First-principles data

crystal & space group & system & theory & remark & result \\
\hline
rhombohedral As$_2$PdPt$_2$ & R$\bar{3}$m, No. 166 & - & MS1 & - & electronic DOS in a window of about ±0.2 eV centered on the Fermi energy 0.355 states/eV per atom \\
Ti2WNbC4 & P4mm & - & DFT-r2SCAN & - & electronic DOS in a window of about ±0.2 eV centered on the Fermi energy 0.344 states/eV per atom \\
WNb2Mo3 & Cmmm & - & r2SCAN+D3(BJ)+SOC & - & electronic DOS in a window of about ±0.2 eV centered on the Fermi energy 0.488 states/eV per atom \\
cubic AlNiRuSc & F$\bar{4}$3m, No. 216 & - & DFT (LDA) & - & electronic DOS in a window of about ±0.2 eV centered on the Fermi energy 0.270 states/eV per atom; average Fermi velocity 3.524 10⁵ m/s \\
orthorhombic ReRh$_2$ & Cmcm, No. 63 & -2% biaxial strain in the (010) plane & DFT-HSE06 & - & electronic DOS in a window of about ±0.2 eV centered on the Fermi energy 0.429 states/eV per atom; total energy per atom referenced to zero strain 25.97 meV per atom; average in-plane normal stress (+ tensile, − compressive) -15.83 GPa \\
Ba2MnZn2As2O2 & I4/mmm & -0.5% biaxial strain in the (001) plane & DFT-r2SCAN & - & electronic DOS in a window of about ±0.2 eV centered on the Fermi energy 0.053 states/eV per atom; spin polarisation near the Fermi level 41.84 %; highest spin moment of any atom 4.162 μ_B; total energy per atom referenced to zero strain 0.507 meV per atom; average in-plane normal stress (+ tensile, − compressive) -0.851 GPa \\
1T-PdTe$_2$ & - & +1% uniaxial strain along [11-20] & MS1 & - & electronic DOS in a window of about ±0.2 eV centered on the Fermi energy 0.463 states/eV per atom; average Fermi velocity 6.695 10⁵ m/s; total energy per atom referenced to zero strain 0.639 meV per atom; uniaxial tensile stress (negative in compression) 0.901 GPa \\
trigonal C$_3$Hf$_2$Mo & P$\bar{3}$m1, No. 164 & - & DFT-HSE06 & - & electronic DOS in a window of about ±0.2 eV centered on the Fermi energy 0.170 states/eV per atom \\
HfFeGa5 & P4/mmm & -1.2% uniaxial strain along [100] & AM05 & - & electronic DOS in a window of about ±0.2 eV centered on the Fermi energy 0.369 states/eV per atom \\
hexagonal Co$_2$Si & P$\bar{6}$2m, No. 189 & on the lattice of Pd2Si & LDA+SOC & - & electronic DOS in a window of about ±0.2 eV centered on the Fermi energy 1.652 states/eV per atom; highest spin moment of any atom 1.300 μ_B; largest magnitude of the atomic orbital moment μ$_L$ 0.134 μ_B \\
ZrTiMn4 & F-43m & - & DFT (LDA) & - & electronic DOS in a window of about ±0.2 eV centered on the Fermi energy 1.713 states/eV per atom; highest spin moment of any atom 0.000 μ_B \\
tetragonal CaIr$_2$Ti & P4/mmm, No. 123 & - & DFT (LDA) & - & electronic DOS in a window of about ±0.2 eV centered on the Fermi energy 0.379 states/eV per atom \\
tetragonal GeP & I4mm, No. 107 & - & mBEEF & - & electronic DOS in a window of about ±0.2 eV centered on the Fermi energy 0.196 states/eV per atom; average Fermi velocity 15.29 10⁵ m/s \\
tetragonal MgTi$_2$Zn & P4mm, No. 99 & on the lattice of MgSc2Zn & HSEsol+SOC & - & electronic DOS in a window of about ±0.2 eV centered on the Fermi energy 0.563 states/eV per atom; average Fermi velocity 3.931 10⁵ m/s \\
orthorhombic CHf$_4$N$_3$ & Cmmm, No. 65 & on the lattice of Ti4CN3 & DFT-r2SCAN & - & electronic DOS in a window of about ±0.2 eV centered on the Fermi energy 0.216 states/eV per atom \\
Y2Fe4Si3Ge & Amm2 & - & MS1 & - & electronic DOS in a window of about ±0.2 eV centered on the Fermi energy 0.802 states/eV per atom \\
tetragonal CoNiZn$_2$ & P4/mmm, No. 123 & - & r2SCAN+rVV10 & - & electronic DOS in a window of about ±0.2 eV centered on the Fermi energy 0.316 states/eV per atom; average Fermi velocity 5.870 10⁵ m/s; spin polarisation near the Fermi level -9.64 %; highest spin moment of any atom 1.636 μ_B \\
orthorhombic AgNiY$_2$ & Amm2, No. 38 & - & DFT-r2SCAN & - & electronic DOS in a window of about ±0.2 eV centered on the Fermi energy 0.634 states/eV per atom; average Fermi velocity 4.136 10⁵ m/s \\
tetragonal NbPdPtRh & I$\bar{4}$m2, No. 119 & on the lattice of NbRhPtCu & DFT-PBEsol & - & electronic DOS in a window of about ±0.2 eV centered on the Fermi energy 0.644 states/eV per atom; average Fermi velocity 3.742 10⁵ m/s; orientationally averaged unscreened plasma frequency 4.584 eV; ω$_p$ (basal plane) 4.330 eV; unscreened plasma frequency along c 5.054 eV; product of resistivity and electron mean free path, averaged over directions 11.91 10⁻¹⁶ Ω m² \\
hexagonal CdCuLu & P6$_3$/mmc, No. 194 & - & HISS & - & electronic DOS in a window of about ±0.2 eV centered on the Fermi energy 0.452 states/eV per atom \\
cubic Co$_3$NPt & Pm$\bar{3}$m, No. 221 & +1% biaxial strain in the (001) plane & DFT-HSE06 & - & electronic DOS in a window of about ±0.2 eV centered on the Fermi energy 0.197 states/eV per atom; spin polarisation near the Fermi level -54.21 %; highest spin moment of any atom 2.087 μ_B; total energy per atom referenced to zero strain 0.694 meV per atom; average in-plane normal stress (+ tensile, − compressive) 1.712 GPa \\
tetragonal Ag$_5$Ti & P4/mmm, No. 123 & - & DFT-r2SCAN & doubtful: a missing or small moment may come from starting with too little spin, or none & electronic DOS in a window of about ±0.2 eV centered on the Fermi energy 0.656 states/eV per atom \\
InBPSb & P21/m & - & OFR2 & - & electronic DOS in a window of about ±0.2 eV centered on the Fermi energy 0.362 states/eV per atom \\
orthorhombic Hf$_3$InV$_2$ & Cmmm, No. 65 & - & PBEsol+SOC & - & electronic DOS in a window of about ±0.2 eV centered on the Fermi energy 1.072 states/eV per atom; highest spin moment of any atom 1.680 μ_B; largest magnitude of the atomic orbital moment μ$_L$ 0.126 μ_B \\
RuCoGa2 & P4/mmm & - & DFT-r2SCAN & - & electronic DOS in a window of about ±0.2 eV centered on the Fermi energy 0.371 states/eV per atom; average Fermi velocity 5.735 10⁵ m/s; orientationally averaged unscreened plasma frequency 5.450 eV; ω$_p$ (basal plane) 5.507 eV; unscreened plasma frequency along c 5.333 eV; product of resistivity and electron mean free path, averaged over directions 11.08 10⁻¹⁶ Ω m² \\
TiV2Si6 & C222 & on the lattice of TiNb2Si6 & WC & - & electronic DOS in a window of about ±0.2 eV centered on the Fermi energy 0.380 states/eV per atom \\
hexagonal AlAuZr & P6$_3$mc, No. 186 & on the lattice of ZrAuGa & DFT-HSE06 & - & electronic DOS in a window of about ±0.2 eV centered on the Fermi energy 0.205 states/eV per atom \\
tetragonal Rh$_3$Sn & I4/mmm, No. 139 & -1% biaxial strain in the (100) plane & rMS-RPBEl & - & electronic DOS in a window of about ±0.2 eV centered on the Fermi energy 1.244 states/eV per atom; average Fermi velocity 2.159 10⁵ m/s \\
cubic AgY & Pm$\bar{3}$m, No. 221 & - & DFT-PBEsol & - & electronic DOS in a window of about ±0.2 eV centered on the Fermi energy 0.653 states/eV per atom; average Fermi velocity 5.467 10⁵ m/s; orientationally averaged unscreened plasma frequency 4.946 eV; product of resistivity and electron mean free path, averaged over directions 12.39 10⁻¹⁶ Ω m² \\
anti-ThCr2Si2-type BiEr$_2$O$_2$ & - & - & MGGAC & - & electronic DOS in a window of about ±0.2 eV centered on the Fermi energy 0.148 states/eV per atom; spin polarisation near the Fermi level -24.96 %; highest spin moment of any atom 2.941 μ_B \\
NbSi3C4 & P3m1 & - & GFN1-xTB (tight binding) & - & electronic DOS in a window of about ±0.2 eV centered on the Fermi energy 0.539 states/eV per atom \\
rhombohedral Lu$_5$N$_4$ & R$\bar{3}$m, No. 166 & - & DFT (LDA) & - & electronic DOS in a window of about ±0.2 eV centered on the Fermi energy 0.272 states/eV per atom \\